Calculated properties

Mg<sub>2</sub>AuAlTe<sub>4</sub> (No. 121) | PBEsol | V/N: 31.3 Å^3/atom